When a surface F atom (bonded to Si of the adsorbate; 2.2 Å above the adsorbate-free surface's top heavy atom) beside reacted SiH2 (turned into FH2Si (with F from the slab, on Al)) on fluorinated α-Al2O3(0001), with 15.3 bridging F per nm² (coverage 0.73 per nm²) is calculated with PBEsol ΔSCF on r²SCAN+rVV10 geometries (remark: its lab check passed, but had no case like this; other products may be lower), the F 1s binding energy (referenced to the vacuum level of the adsorbate-free surface, calibrated to one measured line) is 691.30 eV.
When an F atom (bonded to 3 W of the surface) of reacted HF (split into F (on W) and H (on W)) on pristine tungsten (110) substrate (surface coverage 0.88 nm⁻²) is calculated with PBEsol ΔSCF on r²SCAN+rVV10 geometries (remark: its lab check passed, but had no case like this; other products may be lower), the binding energy of the F 1s photoemission line (zero at the Fermi level, calibrated using one measured line) is 684.92 eV.
When an F atom (in F3Si; bonded to Si; one of 2 alike) of reacted SiF4 (split into F3Si (on Hf and O) and F (on Hf)) on bare monoclinic HfO2(-111) (coverage 0.76 per nm²) is calculated with HSE06 ΔSCF on r²SCAN+rVV10 geometries (remark: its lab check passed, but had no case like this; other products may be lower), the F 1s binding energy (referenced to the vacuum level of the adsorbate-free surface, calibrated to one measured line) is 692.70 eV.
When an F atom (bonded to Si of the surface) of reacted HF (split into F (on Si) and H (on N)) on clean β-Si$_3$N$_4$(10-10) slab (surface coverage 0.76 nm⁻²) is calculated with r²SCAN ΔSCF on r²SCAN+rVV10 geometries (remark: its lab check passed, but had no case like this; other products may be lower), the F 1s binding energy (referenced to the vacuum level of the adsorbate-free surface, calibrated to one measured line) is 692.13 eV.
When an F atom (bonded to Al of the surface) of reacted CF2 (split into CF (on Al and N) and F (on Al)) on bare (10-10) face of AlN (surface coverage 1.08 nm⁻²) is calculated with PBEsol ΔSCF on r²SCAN+rVV10 geometries (remark: its lab check passed, but had no case like this; other products may be lower), the F 1s binding energy (referenced to the vacuum level of the adsorbate-free surface, calibrated to one measured line) is 689.17 eV.
When a surface F atom (bonded to Si, and to Al of the adsorbate; 0.5 Å below the adsorbate-free surface's top heavy atom) beside intact adsorbed AlMe2Cl on F-covered α-cristobalite SiO$_2$(101) (F coverage = 4.9 nm⁻²) (surface coverage 0.61 nm⁻²) is calculated with r²SCAN ΔSCF on r²SCAN+rVV10 geometries (remark: its lab check passed, but had no case like this), the F 1s binding energy (referenced to the vacuum level of the adsorbate-free surface, calibrated to one measured line) is 694.20 eV.
When an F atom (in F4W; bonded to W, and to Ru of the surface) of reacted WF6 (split into F4W (on Al and Ru) and 2 × F (on Al and Ru)) on bare (110) face of RuAl (surface coverage 1.00 nm⁻²) is calculated with RPBE ΔSCF on r²SCAN+rVV10 geometries (remark: its lab check passed, but had no case like this; other products may be lower), the binding energy of the F 1s photoemission line (zero at the Fermi level, calibrated using one measured line) is 684.73 eV.
We ran r²SCAN ΔSCF on r²SCAN+rVV10 geometries on a surface F atom (bonded to Si; 0.5 Å below the adsorbate-free surface's top heavy atom) beside intact adsorbed MoO2Cl2 on Si(100)-(2×1), with one F on each dimer atom (coverage 0.85 per nm²) (remark: its lab check passed, but had no case like this; a bond of the surface opens) and found that its F 1s binding energy (referenced to the vacuum level of the adsorbate-free surface, calibrated to one measured line) is 692.16 eV.
We ran RPBE ΔSCF on r²SCAN+rVV10 geometries on an F atom (bonded to C; one of 2 alike) of gaseous difluorocarbene (CF2) (isolated molecular species) and found that its F 1s BE (vs. E$_{vac}$, one-point calibration to experiment) is 695.35 eV and its F 1s core-level shift (CLS) from the line of F bound to H in gas-phase HF is 1.04 eV.
When an F atom (bonded to C; one of 3 alike) of intact adsorbed CF3COOH on clean CoSi$_2$(111) with the surface stacking sequence Si/Co/Si (surface coverage 0.91 nm⁻²) is calculated with PBEsol ΔSCF on r²SCAN+rVV10 geometries (remark: its lab check passed, but had no case like this; at best metastable, as a reacted form is lower), the binding energy of the F 1s photoemission line (zero at the Fermi level, calibrated using one measured line) is 687.82 eV.
When an F atom (in C4F5; bonded to C; F-C 1.36 Å; one of 4 alike) of reacted octafluorocyclobutane (split into F (on Ti), C4F5 (on Ti) and 2 × F (on Si and Ti)) on bare C54-TiSi2(001) (coverage 0.64 per nm²) is calculated with RPBE ΔSCF on r²SCAN+rVV10 geometries (remark: its lab check passed, but had no case like this; the thin slab distorts; the surface is metastable, as it has a lower form; other products may be lower), the binding energy of the F 1s photoemission line (zero at the Fermi level, calibrated using one measured line) is 686.57 eV.
When an F atom (bonded to 3 Ru of the surface; one of 3 alike) of the adsorbed product of the step WF4* → WF3* + F* (earlier: WF6 dissociates at its bond to F, then the fragment gives F to the face) on pristine ruthenium (0001) substrate (surface coverage 0.99 nm⁻²) is calculated with RPBE ΔSCF on r²SCAN+rVV10 geometries (remark: its lab check passed, but had no case like this; the product may have lower forms), the binding energy of the F 1s photoemission line (zero at the Fermi level, calibrated using one measured line) is 683.19 eV.
We ran RPBE ΔSCF on r²SCAN+rVV10 geometries on an F atom (bonded to 2 Al of the surface) of reacted SF6 (split into F3S (on Ni) and 3 × F (on Al)) on bare (110) face of NiAl (surface coverage 1.08 nm⁻²) (remark: its lab check passed, but had no case like this; other products may be lower) and found that its binding energy of the F 1s photoemission line (zero at the Fermi level, calibrated using one measured line) is 684.76 eV.
We ran PBEsol ΔSCF on r²SCAN+rVV10 geometries on a surface F atom (bonded to Ge; level with the surface's top heavy atom; one of 6 alike) of fluorinated rutile GeO$_2$(110) surface (5.6 terminal F/nm², 5.6 bridging F/nm²) (remark: its lab check passed, but had no case like this) and found that its F 1s BE (vs. E$_{vac}$, one-point calibration to experiment) is 691.44 eV.
When a surface F atom (bonded to 3 Y; 0.2 Å below the surface's top heavy atom; one of 3 alike) of bixbyite Y$_2$O$_3$(111) fluorinated to 3.1 bridge-bonded F atoms nm⁻² is calculated with HSE06 ΔSCF on r²SCAN+rVV10 geometries (remark: its lab check passed, but had no case like this), the F 1s BE (vs. E$_{vac}$, one-point calibration to experiment) is 689.97 eV.
We ran r²SCAN ΔSCF on r²SCAN+rVV10 geometries on an F atom (bonded to Ir of the surface; one of 2 alike) of reacted XeF2 (split into Xe (on Ir) and 2 × F (on Ir)) on pristine iridium (111) substrate (surface coverage 0.98 nm⁻²) (remark: its lab check passed, but had no case like this; other products may be lower) and found that its binding energy of the F 1s photoemission line (zero at the Fermi level, calibrated using one measured line) is 681.85 eV.
When an added F atom (bonded to 1 Si at 1.61 Å; 0.3 Å into the Si from the interface) at an O vacancy with added 2 F (charge 0; 0.4 Å into the amorphous SiO2 from the interface) in a stack of SiO$_2$/Si(001) stack (structure 2) is calculated with HSE06 ΔSCF (remark: atoms' shifts narrowly missed their lab check; one small model of the interface), the F 1s core-level binding energy referenced to the Si VBM, calibrated against one measured line is 684.85 eV.
We ran r²SCAN ΔSCF on r²SCAN+rVV10 geometries on a surface F atom (bonded to Ga; accepting an H bond from N; level with the surface's top heavy atom; one of 6 alike) of GaN(10-10), with one F on each top Ga and one H on each top N (remark: its lab check passed, but had no case like this) and found that its F 1s BE (vs. E$_{vac}$, one-point calibration to experiment) is 690.48 eV.
When an F atom (in C4F6; bonded to C; F-C 1.29 Å; one of 2 alike) of reacted octafluorocyclobutane (split into C4F6 (on Ta) and 2 × F (on Ta)) on adsorbate-free cubic-phase TaN(100) with structural distortion (surface coverage 0.65 nm⁻²) is calculated with RPBE ΔSCF on r²SCAN+rVV10 geometries (remark: its lab check passed, but had no case like this; the thin slab distorts; the surface is metastable, as it has a lower form; the slab is probably too thin, so it may be 0.4 eV off; other products may be lower), the binding energy of the F 1s photoemission line (zero at the Fermi level, calibrated using one measured line) is 689.00 eV.
We ran PBEsol ΔSCF on r²SCAN+rVV10 geometries on an F atom (bonded to Ti) of intact adsorbed TiF4 on pristine rhodium (111) substrate (surface coverage 1.01 nm⁻²) (remark: its lab check passed, but had no case like this) and found that its binding energy of the F 1s photoemission line (zero at the Fermi level, calibrated using one measured line) is 683.79 eV.
We ran LAK ΔSCF on r²SCAN geometries on an added F atom (bonded to 1 Ti at 1.92 Å and 1 Hf at 2.61 Å with an angle of 129°; 1.9 Å into the amorphous HfO2 from the electrode's outer plane) at F on O's site (1.9 Å into the amorphous HfO2 from the electrode's outer plane) in a stack of amorphous HfO$_2$ sandwiched between TiN(001) electrodes with 5.2 additional O atoms/nm² (remark: atoms' shifts narrowly missed their lab check; one small model of the interface; the stack has a lower, rebuilt form; the oxide's binding energies are probably too high) and found that its fluorine 1s photoelectron binding energy E$_b$ below the Fermi level, calibrated to one experimental reference line is 684.25 eV.
We ran r²SCAN ΔSCF on r²SCAN+rVV10 geometries on an F atom (bonded to C; one of 8 alike) of gaseous octafluorocyclobutane (C4F8) (isolated molecular species) and found that its F 1s BE (vs. E$_{vac}$, one-point calibration to experiment) is 694.72 eV, its F 1s core-level shift (CLS) from the line of F bound to H in gas-phase HF is 0.41 eV, its F 1s initial-state shift vs. H-bound F in HF(g) is 2.00 eV and its final-state contribution to the F 1s core-level shift relative to F bonded to H in gas-phase HF is -1.59 eV.